DFT results

formula & space group & case & functional & remark & result \\
\hline
Cl8 Ge2 Ti1 & #12 & - & DFT-LDA & - & volume 24 Å³ per atom \\
Ga1 Ni1 Ru1 Si1 & #47 & in the unit cell of RuNiGaAl & r2SCAN meta-GGA & - & magnetic moment 0.0 μB per atom \\
Al2 Ga1 N4 Sc1 & #10 & - & mBJ & - & electron effective mass 0.61 electron masses \\
Co1 Si1 V1 & #216 & - & HSE06 hybrid DFT & - & lowest optical phonon at the zone centre (negative if imaginary) 307.8 cm⁻¹ \\
Ag1 Hf1 Ir1 Sc1 & #216 & - & MACE-MPA-0 (machine-learned potential) & - & volume 18 Å³ per atom \\
Pd8 Te1 & #139 & +2% strain along the [001] axis, no transverse cell relaxation & vdW-DF2 & - & density of states within about 0.2 eV of the Fermi level 1.047 states/eV per atom \\
Fe2 In1 Re1 & #225 & - & DFT (PBEsol) & - & density 12.78 g/cm³; mean distance to the nearest neighbour 2.592 Å; lattice constant a 5.987 Å; mean distance from the Re site to its 8 nearest neighbours 2.592 Å \\
Ge1 O1 Sc3 & #221 & - & MACE-MPA-0 (machine-learned potential) & - & lowest optical phonon at the zone centre (negative if imaginary) 102.9 cm⁻¹ \\
Co2 Zn1 Zr1 & #139 & in the unit cell of VCo2Zn & DFT (PBEsol) & - & density of states within about 0.2 eV of the Fermi level 0.285 states/eV per atom; mean Fermi velocity 4.107 10⁵ m/s; largest spin moment on one atom 0.000 μB \\
Ge1 Mg4 Se5 & #87 & - & r2SCAN meta-GGA & - & volume 21 Å³ per atom \\
sodium hexafluorohafnate & #162 & - & AM05 & - & mean electronic relative permittivity 2.061; long-wavelength refractive index (mean over directions) 1.436; birefringence (extraordinary less ordinary index) 0.006 \\
Br1 Cl1 K2 & #187 & - & HSE06 hybrid DFT & - & theoretical band gap 5.6 eV \\
Fe1 Ni1 Ti4 & #123 & - & EAM (force field) & - & volume 15 Å³ per atom \\
Ag3 W1 & #47 & - & PET-OMAD-S (machine-learned potential) & - & shear modulus (Hill average) 47.05 GPa; Young's modulus (Hill average) 128.5 GPa; Poisson's ratio (Hill average) 0.366; longitudinal speed of sound in a polycrystal 4.137 km/s; transverse speed of sound in a polycrystal 1.903 km/s; elastic Debye temperature 252.2 K \\
TiCr3 & Immm & - & HSE06 hybrid DFT & - & lowest optical phonon at the zone centre (negative if imaginary) 200.1 cm⁻¹ \\
Co1 Ni1 Ru1 W1 & #47 & - & HSE06 hybrid DFT & doubtful & formation energy 0.0 eV per atom \\
Cl1 Ge1 I1 & #62 & - & rVV10 & - & theoretical smallest direct gap 2.382 eV \\
lutetium stannate & #12 & - & HSE06 hybrid DFT & - & volume 16 Å³ per atom \\
Hf2TaSe3Te3 & P3m1 & -4.5% biaxial strain in the (0001) plane, other dimensions held & HSE06+D3(BJ) & - & theoretical band gap 0.0 eV \\
Pb3Si2C3 & Fmm2 & - & r2SCAN+SOC & - & density of states within about 0.2 eV of the Fermi level 0.508 states/eV per atom \\
Ca1 O2 Zn1 & #63 & - & rev-vdW-DF2 & - & electron effective mass 0.35 electron masses \\
O4 Sc1 Y1 & #8 & (010) plane strained biaxially by +1% & r2SCAN meta-GGA & - & lattice constant a 6.754 Å; lattice constant b 3.519 Å; lattice constant c 6.004 Å; density 4.631 g/cm³; mean distance to the nearest neighbour 1.930 Å; shortest distance from Y to its first shell of neighbours 2.214 Å \\
As2 Eu1 Mg2 & #164 & - & HSE06 hybrid DFT & doubtful & theoretical band gap 1.1 eV \\
MgPtPd2 & P4/mmm & - & HSE12s & without LO-TO splitting & highest zone-center phonon 252 cm⁻¹ \\